DFT results

AlPS4 (I-4)
functional: MS-PBEl
calculated smallest valence-to-conduction band gap at the same k-point: 3.201 eV

MgAl<sub>2</sub>Se<sub>4</sub> (R-3m, no. 166)
functional: LDA
calculated smallest valence-to-conduction band gap at the same k-point: 1.003 eV

Be3Zn3SeTe5 (P3m1)
functional: HSE06
calculated smallest valence-to-conduction band gap at the same k-point: 1.944 eV

AgGeP (R3m, no. 160), same cell size and shape as AgSiP
functional: r²SCANh
calculated smallest valence-to-conduction band gap at the same k-point: 1.840 eV

Ba<sub>2</sub>InAsO<sub>6</sub> (Fm-3m, no. 225)
functional: HSE06
calculated smallest valence-to-conduction band gap at the same k-point: 1.774 eV

Ba<sub>4</sub>Hf<sub>3</sub>O<sub>10</sub> (I4/mmm, no. 139), sheared by +2.25% between the [100] and [001] axes
functional: r²SCAN
calculated smallest valence-to-conduction band gap at the same k-point: 4.241 eV

ordered Sc<sub>0.4</sub>In<sub>0.4</sub>Ga<sub>0.2</sub>N (C2/m, no. 12)
functional: LDA
calculated smallest valence-to-conduction band gap at the same k-point: 1.481 eV

ordered Cd<sub>0.5</sub>Hg<sub>0.5</sub>Se (I-42d, no. 122)
functional: HSE06
calculated smallest valence-to-conduction band gap at the same k-point: 0.657 eV